Calculated properties

| Crystal | Space group | System | Theory | Defect formation enthalpy ΔH_f [eV] |
|---|---|---|---|---|
| TiWSi | Pnma | neutral Si on the W site, 24-site supercell, all Δμ = 0 relative to the elemental phases | PET-OMAD-S (machine-learned potential) | 0.73 |